Calculated properties

| crystal | symmetry | system | functional | remark | result |
|---|---|---|---|---|---|
| TiSi2 | Cmcm | Cl migration by the interstitial mechanism, on the way Cl takes a site of Si and pushes that atom out, in the slowest direction, along [010] | r²SCAN + harmonic transition-state theory | not checked against measurements; one hop wasn't confirmed by a DFT saddle, so a barrier may be higher; most of the impurity would be trapped at vacancies, so a measured diffusivity would be lower; reaching this path from the most stable site may cost more | log₁₀[D(100 °C)/(m² s⁻¹)] -25.0; log₁₀[D(400 °C)/(m² s⁻¹)] -16.3; log₁₀[D(800 °C)/(m² s⁻¹)] -12.3; diffusion activation energy Q (from the slope of the Arrhenius plot at 400 °C) 1.44 eV; base-10 logarithm of the Arrhenius prefactor for diffusion in m²/s at 400 °C -5.6 |
| tetragonal Al3Ru2 | #139 | migration of the C interstitial, fastest direction: [001] | r²SCAN + harmonic transition-state theory | not checked against measurements | log₁₀[D(100 °C)/(m² s⁻¹)] -31.6; log₁₀[D(400 °C)/(m² s⁻¹)] -20.0; log₁₀[D(800 °C)/(m² s⁻¹)] -14.6; diffusion activation energy Q (from the slope of the Arrhenius plot at 400 °C) 1.94 eV; base-10 logarithm of the Arrhenius prefactor for diffusion in m²/s at 400 °C -5.5 |
| tetragonal N5Ta4 | #87 | migration of the O interstitial, fastest direction: [001] | r²SCAN + harmonic transition-state theory | not checked against measurements; most of the impurity would be trapped at vacancies, so a measured diffusivity would be lower | log₁₀[D(100 °C)/(m² s⁻¹)] -33.3; log₁₀[D(400 °C)/(m² s⁻¹)] -21.3; log₁₀[D(800 °C)/(m² s⁻¹)] -15.7; diffusion activation energy Q (from the slope of the Arrhenius plot at 400 °C) 2.01 eV; base-10 logarithm of the Arrhenius prefactor for diffusion in m²/s at 400 °C -6.2 |
| trigonal NNb2 | #162 | migration of the F interstitial, in the (001) plane, along the fastest axis | r²SCAN+rVV10 + harmonic transition-state theory on rescaled r²SCAN geometries and vibrations | not checked against measurements; the barrier for three-dimensional diffusion is at rougher settings; one hop wasn't confirmed by a DFT saddle, so a barrier may be higher | log₁₀[D(100 °C)/(m² s⁻¹)] -15.3; log₁₀[D(400 °C)/(m² s⁻¹)] -11.4; log₁₀[D(800 °C)/(m² s⁻¹)] -9.7; diffusion activation energy Q (from the slope of the Arrhenius plot at 400 °C) 0.64 eV; base-10 logarithm of the Arrhenius prefactor for diffusion in m²/s at 400 °C -6.7 |
| orthorhombic Ni2Si | #62 | migration of the He interstitial, fastest direction: [010] | RPBE + harmonic transition-state theory on rescaled r²SCAN geometries and vibrations | not checked against measurements; an unconverged hop may be higher; most of the impurity would be trapped at vacancies, so a measured diffusivity would be lower | log₁₀[D(100 °C)/(m² s⁻¹)] -10.8; log₁₀[D(400 °C)/(m² s⁻¹)] -8.6; log₁₀[D(800 °C)/(m² s⁻¹)] -7.6; diffusion activation energy Q (from the slope of the Arrhenius plot at 400 °C) 0.37 eV; base-10 logarithm of the Arrhenius prefactor for diffusion in m²/s at 400 °C -5.8 |
| TaN | P-6m2 | S migration by the interstitial mechanism, at rest S takes a site of N and pushes that atom out, in the slowest direction, along [001] | RPBE + harmonic transition-state theory on rescaled r²SCAN geometries and vibrations | not checked against measurements; the small cell strains the interstitial, raising its energy; the small cell strains the saddle, raising its energy; a lower path may have been missed; most of the impurity would be trapped at vacancies, so a measured diffusivity would be lower | log₁₀[D(100 °C)/(m² s⁻¹)] -84.0; log₁₀[D(400 °C)/(m² s⁻¹)] -49.7; log₁₀[D(800 °C)/(m² s⁻¹)] -33.8; diffusion activation energy Q (from the slope of the Arrhenius plot at 400 °C) 5.70 eV; base-10 logarithm of the Arrhenius prefactor for diffusion in m²/s at 400 °C -7.0 |
| MoP | P-6m2 | N migration by the interstitial mechanism, in the fastest direction, within the (001) plane | RPBE + harmonic transition-state theory on rescaled r²SCAN geometries and vibrations | not checked against measurements; most of the impurity would be trapped at vacancies, so a measured diffusivity would be lower | log₁₀[D(100 °C)/(m² s⁻¹)] -33.3; log₁₀[D(400 °C)/(m² s⁻¹)] -21.1; log₁₀[D(800 °C)/(m² s⁻¹)] -15.5; diffusion activation energy Q (from the slope of the Arrhenius plot at 400 °C) 2.02 eV; base-10 logarithm of the Arrhenius prefactor for diffusion in m²/s at 400 °C -6.0 |
| tetragonal IrO2 | #136 | migration of the He interstitial, fastest direction: [001] | r²SCAN+rVV10 + harmonic transition-state theory on rescaled r²SCAN geometries and vibrations | not checked against measurements; rough, as the barrier is comparable to kT | log₁₀[D(100 °C)/(m² s⁻¹)] -8.0; log₁₀[D(400 °C)/(m² s⁻¹)] -7.5; log₁₀[D(800 °C)/(m² s⁻¹)] -7.2; diffusion activation energy Q (from the slope of the Arrhenius plot at 400 °C) 0.08 eV; base-10 logarithm of the Arrhenius prefactor for diffusion in m²/s at 400 °C -6.9 |
| NbC | Fm-3m | O migration by the interstitial mechanism, at rest O takes a site of C and pushes that atom out | r²SCAN+rVV10 + harmonic transition-state theory on rescaled r²SCAN geometries and vibrations | not checked against measurements; most of the impurity would be trapped at vacancies, so a measured diffusivity would be lower; reaching this path from the most stable site may cost more | log₁₀[D(100 °C)/(m² s⁻¹)] -26.3; log₁₀[D(400 °C)/(m² s⁻¹)] -18.1; log₁₀[D(800 °C)/(m² s⁻¹)] -14.4; diffusion activation energy Q (from the slope of the Arrhenius plot at 400 °C) 1.34 eV; base-10 logarithm of the Arrhenius prefactor for diffusion in m²/s at 400 °C -8.1 |
| Ta2N | P-31m | Br migration by the interstitial mechanism, in the slowest direction, along [001] | RPBE + harmonic transition-state theory on rescaled r²SCAN geometries and vibrations | not checked against measurements; the lowest interstitial has a host atom off its site, which may take a high barrier to reach; in the undisturbed crystal it would dissolve less, bind to vacancies more strongly and perhaps move faster; the small cell strains the interstitial, raising its energy; the small cell strains the saddle, raising its energy; most of the impurity would be trapped at vacancies, so a measured diffusivity would be lower; reaching this path from the most stable site may cost more | log₁₀[D(100 °C)/(m² s⁻¹)] -34.5; log₁₀[D(400 °C)/(m² s⁻¹)] -22.3; log₁₀[D(800 °C)/(m² s⁻¹)] -16.6; diffusion activation energy Q (from the slope of the Arrhenius plot at 400 °C) 2.04 eV; base-10 logarithm of the Arrhenius prefactor for diffusion in m²/s at 400 °C -7.0 |
| an extra Cl atom in amorphous Ru72B28 | - | mean over cells, no tunneling | r²SCAN + harmonic transition-state theory | not checked against measurements; a most stable site has a host atom moved to another place, and a lower one may have been missed; one hop may have a higher saddle; mostly host atoms move at a saddle, so the prefactor is poor; leaves out a cell with no converged saddle; for H in metallic glasses such barriers are mostly above the measured ones; a learned potential made the glass; may be off by several orders of magnitude | common logarithm of the diffusion coefficient D (m² s⁻¹) at 25 °C -51.8; common logarithm of the diffusion coefficient D (m² s⁻¹) at 100 °C -42.8; common logarithm of the diffusion coefficient D (m² s⁻¹) at 400 °C -26.8 |
| WN | Pm-3m | C migration by the interstitial mechanism, on the way C takes a site of N and pushes that atom out | RPBE + harmonic transition-state theory on rescaled r²SCAN geometries and vibrations | not checked against measurements; a lower path may have been missed; reaching this path from the most stable site may cost more | log₁₀[D(100 °C)/(m² s⁻¹)] -75.8; log₁₀[D(400 °C)/(m² s⁻¹)] -44.3; log₁₀[D(800 °C)/(m² s⁻¹)] -29.6; diffusion activation energy Q (from the slope of the Arrhenius plot at 400 °C) 5.23 eV; base-10 logarithm of the Arrhenius prefactor for diffusion in m²/s at 400 °C -5.1 |